Simulation summary

Y$_{4}$In$_{2}$O$_{9}$ in Cm, No. 8
functional: r2SCAN+D3(BJ)-ATM
remark: doubtful
m$_{h}$* (harmonic average over directions): 2.156 m0

CuGaSTe in I2$_{1}$2$_{1}$2$_{1}$, No. 24
functional: r2SCAN+D3(BJ)-ATM
m$_{h}$* (harmonic average over directions): 0.246 m0